monoclinic BiSnBS4 (space group No. 4), Si_B by r2SCAN+rVV10 with HSE06 band edges -> emission width at 300 K (hole capture at charge 0) 0.44 eV
triclinic Sr2Sc2(B2O5)(BO3)2 (space group No. 2), N_O, Wyckoff site 1a, x = 0, y = 0, z = 0 by r2SCAN with HSE06 band edges (remark: further charges may be stable) -> emission width at 300 K (electron capture at charge 0) 0.86 eV
monoclinic HfO2 (space group No. 14), V_Hf by r2SCAN with HSE06 band edges (remark: further charges may be stable) -> emission width at 300 K (electron capture at charge -3) 0.72 eV
cubic Zn4B6O13 (space group No. 217), Zn_i by r2SCAN with HSE06 band edges (remark: further charges may be stable) -> emission width at 300 K (hole capture at charge +1) 0.69 eV